First-principles data

## InAlP2 in Pmc21, (010) surface, 20.8 Å film
PET-OMat-S+D3(BJ) (machine-learned potential) results
surface formation energy: 0.84 J/m2

## (100) PbZnPF surface in P4/nmm, t$_{film}$ = 5.9 Å
SevenNet-l3i5 (machine-learned potential) results
surface formation energy: 0.43 J/m2

## (010) GeSiN$_2$O surface in Cc, t$_{film}$ = 5.6 Å
LDA results
surface formation energy: 2.08 J/m2

## (010) GeSiO$_4$ surface in Cmmm, t$_{film}$ = 9.3 Å
PBEsol results
remark: doubtful: it includes the strain energy of another functional's geometry
surface formation energy: 1.27 J/m2